C2H3P in Cmc21 by RS-DDH+SOC → calculated energy band gap 6.2 eV
Nb-Co-Al compound Nb$_2$Co$_3$Al$_3$ in #99 by HSE → near-Fermi-level density of states (DOS, window half-width ≈ 0.2 eV) 0.302 states/eV per atom
molybdenum palladium selenide MoPdSe$_4$ in #14 by GGA-PBEsol → near-Fermi-level density of states (DOS, window half-width ≈ 0.4 eV) 0.569 states/eV per atom, Voigt–Reuss–Hill shear modulus 55.79 GPa, Young's modulus E in the Hill approximation 144.4 GPa, Poisson's ratio (Voigt–Reuss–Hill average) 0.294, longitudinal wave velocity of the polycrystalline aggregate 5.033 km/s, polycrystalline shear wave velocity 2.717 km/s
Y-Co-Ni compound Y$_3$Co$_7$Ni$_2$ in #166 by rev-vdW-DF2 (remark: doubtful: it includes the strain energy of another functional's geometry) → enthalpy of formation -0.2 eV per atom